Computed values

Within DFT (r2SCAN), the Ba-Mg-Au compound BaMg9Au3 (space group C2/m) is found to have an unscreened Drude plasma frequency ħω_p of 4.15 eV, a minimum Drude plasma frequency over polarization directions of 3.77 eV, a lowest plasmon energy ħω_pl of 9.69 eV, a negative of the ratio of the real to the imaginary part of the permittivity at 633 nm of 1.0, an αs (opaque sample) of 24 % and a visible light transmittance of a 10 nm film of 27 %.